| Compound | Case | Functional | Isotropic ¹⁴N hfcc [MHz] | ¹⁴N anisotropic hyperfine constant b (A∥ = a + 2b) [MHz] | CQ(¹⁴N) [MHz] | EFG asymmetry parameter η | Voronoi spin population of the atom [electrons] | net s-electron spin within the atom's projector augmented-wave sphere [electrons] |
|---|---|---|---|---|---|---|---|---|
| wurtzite AlN | Fe_Al defect, charge 0, spin 5/2, about C3v symmetry, nucleus: N with 3 Al at 1.88 to 1.89 Å and 1 Fe at 1.95 Å, 1.95 Å from the atom with the most spin, mean of 3 alike | HSE | 3.72 | 0.88 | 0.23 | 0.24 | 0.169 | 0.008 |
| beta-Si3N4 | Cd_Si defect, charge 0, spin 1, about Cs symmetry, nucleus: N with 3 Si at 1.72 to 1.73 Å, 4.8 Å from the atom with the most spin, mean of 2 alike | HSE | 1.72 | 1.65 | -2.08 | 0.10 | 0.056 | 0.002 |